Task: estimate the r2SCAN ΔSCF result for Co replacing Si (CoSi) in 4H-SiC (P6₃mc) (4H polytype, charge +1, on the Si site with 4 C at 1.89 to 1.90 Å, atom: Co with 4 C at 1.88 to 1.90 Å, part of the defect) (remark: such values missed their lab check, which had only other elements).
Answer: Co 2p core-level shift with respect to the cobalt interstitial in the -1 charge state 4.29 eV, Co 2p BE shift due to initial-state effects, relative to the Co_i defect at q = -1 4.29 eV and core-hole screening contribution to the Co 2p binding-energy shift with respect to the cobalt interstitial with charge -1 0.00 eV